First-principles data

| Crystal | System | Functional | Remark | Result |
|---|---|---|---|---|
| unsupported (111) nanosheet comprising 5 cationic layers of orthorhombic Pca21-ZrO₂ | polar c axis, coverage of 6 H₂O per 46 Å² on each face | one-shot HSE06 on r2SCAN+rVV10 orbitals and geometries | the same calculation in r2SCAN+rVV10 missed its lab check; includes the effect of the field from its faces' net charge | integral adsorption energy per H₂O, starting from the uncovered film (negative for exothermic uptake) -0.803 eV |
| free-standing (100) slab of tetragonal (P42/nmc) HfO₂ with 8 cation layers | orientation given for a 3.6 × 3.6 × 5.2 Å bulk cell, each surface carrying 3 adsorbed NH₃ per 37 Å² | LDA on r2SCAN+rVV10 geometries | not checked against measurements; rough, as the bare film leaves this phase | integral adsorption energy per NH₃, starting from the uncovered film (negative for exothermic uptake) -1.133 eV |